DFT results

crystal  symmetry  system  theory  remark  highest phonon wavenumber at q = 0 (without LO–TO splitting) [cm⁻¹]
TiPt$_6$Pd  P4/mmm  (001) biaxial strain, ε = -1%  r2SCAN  without LO-TO splitting  205
Y$_2$Ga$_2$Se  R-3m  -  PET-OMat-S (machine-learned potential)  without LO-TO splitting  255
Cs$_2$Ca$_2$AsP  P4mm  -  PET-OMAD-S (machine-learned potential)  without LO-TO splitting  236
ordered ZnGa$_{0.5}$Al$_{0.5}$  C2/m  P = 12 GPa  MACE-MPA-0 (machine-learned potential)  without LO-TO splitting  316
Cu2ZnBr4  P-42m  -  PET-OMAD-S (machine-learned potential)  without LO-TO splitting  206
antifluorite Li2Te  Fm-3m  -1.5% biaxial strain in the (001) plane, other dimensions held  SevenNet-0 (machine-learned potential)  without LO-TO splitting  248
Sc$_6$YGaO$_{12}$  R-3  -  PBEsol  without LO-TO splitting  640
CaPbCdO2Cl2  Cm  -  PBEsol  without LO-TO splitting  513
TiMoSiGe  Pmm2  -  PET-OMAD-S (machine-learned potential)  without LO-TO splitting  422
Al4PAs2Sb  P-4m2  on the lattice of Ga4PAs2Sb  PBEsol  without LO-TO splitting  413
hcp cadmium metal  -  -2.25% strain along the [11-20] axis, no transverse cell relaxation  HSE06  without LO-TO splitting  108
Sr$_3$Mg$_2$Cu$_2$As$_4$  P-3m1  -  PBEsol  without LO-TO splitting  289
TiZnIn2  P4/mmm  -  PBEsol  doubtful: differences from other cells or methods may come from unequal k-meshes, smearings or other settings; without LO-TO splitting  240
In$_2$GaAlAs$_3$P  Cm  (001) biaxial strain, ε = -2%  HSE06  without LO-TO splitting  371
BeCu2Cl4  I-42m  at 16 GPa  GFN1-xTB (tight binding)  doubtful: it relaxed to a cell whose proportions differ from the given one's by over 8%; without LO-TO splitting  656
ordered PbSe$_{0.5}$Te$_{0.5}$  R-3m  -  PET-OMAD-S (machine-learned potential)  without LO-TO splitting  117
LuZrSbO$_6$  P312  -  r²SCAN+D3(BJ)  without LO-TO splitting  677
HgMg$_4$SSe$_4$  R3m  -  PBEsol  without LO-TO splitting  359
Al5PSb4  R3m  -  r2SCAN  without LO-TO splitting  422
AsVO4  I41/amd  -  PBEsol  without LO-TO splitting  863
WTiMo2Te8  No. 25  -  rVV10  without LO-TO splitting  265
YWN$_3$  R3c  P = 2.5 GPa  PBEsol  without LO-TO splitting  986
Zn3Hg3Se2S4  Cm  -  HISS  without LO-TO splitting  328
LaIr$_2$B$_2$N  I4/mmm  +1.6% strain applied along the [001] axis  HSE06  without LO-TO splitting  1042
Zr$_4$W  I4/m  at the lattice parameters of Ta$_4$W  PBEsol  without LO-TO splitting  234
Zr$_3$Co  Cmcm  +2.25% [010]/[001] shear strain  EAM (force field)  doubtful: it relaxed to a cell whose proportions differ from the given one's by over 8%; without LO-TO splitting  239
GaAl$_4$N$_2$P$_3$  I-4m2  (001) biaxial strain, ε = -2.4%  PBEsol  without LO-TO splitting  597
Rb$_2$N$_3$I  P4/mbm  -  r2SCAN  without LO-TO splitting  2184
Zr3PtPd2Al3  P-62m  -  SevenNet-0 (machine-learned potential)  without LO-TO splitting  295
Ti$_2$RuZn  P4/mmm  -2% strain applied along the [001] axis  r2SCAN  without LO-TO splitting  319
hexagonal Ni$_3$Sn  -  (0001) biaxial strain, ε = +0.8%  PBEsol  without LO-TO splitting  275
FrAgCuPo$_2$  I-4m2  -  PBEsol  without LO-TO splitting  137